Formula  Space group  System  Functional  Result
trigonal SnSiGe2  #156  pressurized to 4.5 GPa  PBEsol  DOS near EF (about ±0.2 eV) 0.120 states/eV per atom
cubic ScAgCuIn  #216  -  AM05  DOS near EF (about ±0.2 eV) 0.376 states/eV per atom; mean Fermi velocity ⟨vF⟩ 5.970 10⁵ m/s
tetragonal ScHfIr2  #123  -  HSE06  DOS near EF (about ±0.2 eV) 0.251 states/eV per atom; mean Fermi velocity ⟨vF⟩ 8.148 10⁵ m/s
rhombohedral LaNiCuGa  #160  uniaxially strained by -3% along [1-100]  LDA  DOS near EF (about ±0.2 eV) 0.721 states/eV per atom; mean Fermi velocity ⟨vF⟩ 4.017 10⁵ m/s
L12-ordered Au3Cu  -  uniaxially strained by -1.5% along [111]  PBEsol  DOS near EF (about ±0.2 eV) 0.301 states/eV per atom; mean Fermi velocity ⟨vF⟩ 8.526 10⁵ m/s; E(ε) − E(0) 0.372 meV per atom; uniaxial stress (tension positive) -1.251 GPa
tetragonal Zr2InMg  #123  using the Zr2InAl cell parameters  r²SCAN  DOS near EF (about ±0.2 eV) 0.793 states/eV per atom; mean Fermi velocity ⟨vF⟩ 3.462 10⁵ m/s; Drude plasma energy ħω_p averaged over directions 4.181 eV; intraband plasma frequency ωp (E ∥ ab) 4.719 eV; unscreened plasma frequency along c 2.811 eV; ⟨ρλ⟩ (orientational average) 12.26 10⁻¹⁶ Ω m²
cubic Ti3Sn  #221  -  vdW-DF3-opt1  DOS near EF (about ±0.2 eV) 1.478 states/eV per atom
trigonal Cu2AuIn2  #156  -  PBEsol  DOS near EF (about ±0.2 eV) 0.258 states/eV per atom; isotropic shear modulus μ (Hill approximation) 37.78 GPa; E_Hill 101.3 GPa; elastic stiffness constant C11 152.8 GPa; elastic stiffness constant C12 99.46 GPa; elastic stiffness constant C13 54.54 GPa
hexagonal Ti5AlC2  #187  using the Zr5AlC2 cell parameters  SCAN  DOS near EF (about ±0.2 eV) 0.800 states/eV per atom
tetragonal ZrTiAg  #107  -  r²SCAN  DOS near EF (about ±0.2 eV) 0.603 states/eV per atom; mean Fermi velocity ⟨vF⟩ 3.513 10⁵ m/s
rhombohedral Ta2V3Mn  #166  -  LDA  DOS near EF (about ±0.2 eV) 0.470 states/eV per atom
cubic NiTaF6  #225  -  mBEEF  DOS near EF (about ±0.2 eV) 2.317 states/eV per atom; degree of spin polarisation around EF -22.56 %; maximum local spin moment 1.444 Bohr magnetons
tetragonal HfTiNbZn  #99  -  HSEsol  DOS near EF (about ±0.2 eV) 0.899 states/eV per atom; mean Fermi velocity ⟨vF⟩ 3.924 10⁵ m/s
hcp Ba  P63/mmc  started as Cmcm  r²SCAN  DOS near EF (about ±0.2 eV) 1.628 states/eV per atom; E − E_bcc 34.62 meV per atom
tetragonal Mg2LaZn2  #139  (110) plane strained biaxially by -3%  PBEsol  DOS near EF (about ±0.2 eV) 0.880 states/eV per atom; average in-plane stress (σxx + σyy)/2 (tensile > 0) -2.991 GPa
monoclinic In4N3As  #6  using the In4N3P cell parameters  PBEsol  DOS near EF (about ±0.2 eV) 0.093 states/eV per atom
tetragonal Fe4Al3  #139  uniaxially strained by +4.5% along [001]  v2-sregTM  DOS near EF (about ±0.2 eV) 0.540 states/eV per atom; degree of spin polarisation around EF -15.19 %; maximum local spin moment 2.389 Bohr magnetons
orthorhombic Ta5Pt  #65  -  r²SCAN  DOS near EF (about ±0.2 eV) 0.734 states/eV per atom
orthorhombic CoNi2RhAl4  #47  -  PBEsol  DOS near EF (about ±0.2 eV) 0.511 states/eV per atom; isotropic shear modulus μ (Hill approximation) 83.63 GPa; E_Hill 218.3 GPa; Poisson's ratio (Voigt–Reuss–Hill average) 0.305; polycrystalline longitudinal sound velocity 6.675 km s⁻¹; transverse wave speed cT in a polycrystalline solid 3.535 km s⁻¹
cubic niobium monoxide  #221  pressurized to 7.5 GPa  r2SCAN+D3(BJ)  DOS near EF (about ±0.2 eV) 0.328 states/eV per atom
orthorhombic RuCu2Al  #47  -  r2SCAN-L  DOS near EF (about ±0.2 eV) 0.350 states/eV per atom; mean Fermi velocity ⟨vF⟩ 5.024 10⁵ m/s
tetragonal LaPdGeO  #129  -  optPBE-vdW  DOS near EF (about ±0.2 eV) 0.324 states/eV per atom
orthorhombic TaW2Mo  #71  pressurized to 16 GPa  r2SCAN+D3(BJ)-ATM+SOC  DOS near EF (about ±0.2 eV) 0.354 states/eV per atom; mean Fermi velocity ⟨vF⟩ 8.024 10⁵ m/s
tetragonal Au2Ag2SnSb  #107  using the Au2Cu2SnSb cell parameters  PBEsol  DOS near EF (about ±0.2 eV) 0.297 states/eV per atom
L11 PtCu  #166  (11-20) plane strained biaxially by +3%  HSE03  DOS near EF (about ±0.2 eV) 0.332 states/eV per atom; mean Fermi velocity ⟨vF⟩ 9.929 10⁵ m/s; E(ε) − E(0) 27.39 meV per atom; average in-plane stress (σxx + σyy)/2 (tensile > 0) 10.15 GPa
cubic MgCu4In  #216  -  rMS-RPBEl  DOS near EF (about ±0.2 eV) 0.454 states/eV per atom
tetragonal Mg4ScAg  #123  -  LDA  DOS near EF (about ±0.2 eV) 0.722 states/eV per atom
L21 ZrPd2Sn  -  -  LAK  DOS near EF (about ±0.2 eV) 0.413 states/eV per atom; mean Fermi velocity ⟨vF⟩ 5.006 10⁵ m/s
PtZn  P4/nmm  -  r²SCAN  DOS near EF (about ±0.2 eV) 0.356 states/eV per atom; mean Fermi velocity ⟨vF⟩ 7.271 10⁵ m/s; Drude plasma energy ħω_p averaged over directions 6.411 eV; intraband plasma frequency ωp (E ∥ ab) 7.060 eV; unscreened plasma frequency along c 4.860 eV; ⟨ρλ⟩ (orientational average) 9.931 10⁻¹⁶ Ω m²
orthorhombic NbCo2B4  #71  -  r2SCAN+rVV10  DOS near EF (about ±0.2 eV) 0.249 states/eV per atom
orthorhombic TaMo2  #63  -  optB88-vdW  DOS near EF (about ±0.2 eV) 0.482 states/eV per atom
tetragonal NbAuAl2  #123  -  r2SCAN+SOC  DOS near EF (about ±0.2 eV) 0.322 states/eV per atom; mean Fermi velocity ⟨vF⟩ 4.847 10⁵ m/s